{"compound": "I elimination from adsorbed cyclo[CH(SiI)CHCHCHCH] to adsorbed cyclo[CH(Si)CHCHCHCH] plus adsorbed I on the Si-terminated Mo3Si(110) surface", "method": "RPBE//rev-vdW-DF2", "remark": "the top lies below the separated reactants or products", "intrinsic activation energy of the surface step, from the adsorbed reactant [eV]": -0.04}
{"compound": "nickel monoaluminide", "space_group": "Pm-3m, No. 221", "system": "zinc-for-aluminum substitution (Zn_Al)", "method": "RPBE on r2SCAN geometries", "remark": "not checked against measurements", "solution energy of Zn relative to bulk Zn and bulk Al [eV]": 0.81}